DFT results

DFT (LDA) gives Cd substituting for Mg (next to 9 Mg and 3 Zr) in Mg3Zr2 (space group R-3m) (8.33% Cd) a density of states within about 0.4 eV of the Fermi energy of 0.770 states/eV per atom.
r2SCANh predicts that a neutral Sb vacancy in BaMg2Sb2 (space group I4/mmm) (45-atom cell) has a computed widest band gap in the vicinity of the Fermi level of 0.722 eV, a net spin magnetic moment per cell of 1 μ_B and a largest local spin magnetic moment μ_spin of 0.014 μ_B.
rVV10 gives a 2D sheet of ordered WS1.5Se0.5 (space group Pc, monoclinic) (1L) a cleaving energy of 0.46 J/m^2.
DFT-HSE06 predicts that the (110) facet of WO2 (space group Fm-3m, cubic) (thickness t = 3.5 Å) has an E_vac − E_F of 4.32 eV. In the lab, WO2 (P21/c) shows a work function of 4.95 eV.
DFT-PBEsol predicts that Pd4Cu5 (space group I4/mmm, tetragonal) has a density of states within about 0.2 eV of the Fermi energy of 0.558 states/eV per atom.
HSEsol gives Mg2PdZn5 (space group I4/mmm) a density of states within about 0.4 eV of the Fermi energy of 0.256 states/eV per atom.
vdW-DF2 predicts that LaPdGe2 (space group Cmcm, orthorhombic) has a computed band gap E_g of 0.00 eV.
HSE12 gives the (010) surface of SrHN (space group Pnma) (3.9 Å film) an electron affinity of 1.30 eV.
SCAN+rVV10 predicts that Y4SiSb2 (space group I-42d, tetragonal) has a density of states within about 0.4 eV of the Fermi energy of 0.765 states/eV per atom.
r2SCAN+rVV10 predicts that F substituting for O (4-fold site) in RbScSe2O6 (space group P63mc) (1 in 24) has a net spin magnetic moment per cell of 1 μ_B and a largest local spin magnetic moment μ_spin of 0.192 μ_B.
r2SCAN+rVV10 gives neutral antisite Mo on the S sublattice (site 2 of 3) in Mo3VS6Se2 (space group P-6m2, hexagonal) (pure-element reservoirs, 36-atom supercell) an E_form of 5.08 eV.
GFN1-xTB (tight binding) gives Ge3Si2C (space group P3m1) a density of states within about 0.4 eV of the Fermi energy of 0.195 states/eV per atom.
r2SCAN-L gives a 2D sheet of Hf2TiS2Se4 (space group C2/m, monoclinic) (2L) an electron affinity of 5.30 eV.
DFT-r2SCAN predicts that a neutral Co vacancy in HfCoNi4 (space group F-43m) (24-atom cell, from the pure elements) (remark: doubtful: it includes the strain energy of another functional's geometry) has an E_form of 1.48 eV.
SevenNet-l3i5 (machine-learned potential) gives the (101) facet of InBi (space group P4/nmm, tetragonal) (thickness t = 3.5 Å) a surface formation energy of 0.32 J/m^2.
HISS gives the (110) facet of TiRuRhIn (space group F-43m, cubic) (thickness t = 6.6 Å) (remark: doubtful: it includes the strain energy of another functional's geometry) a surface formation energy of 2.39 J/m^2.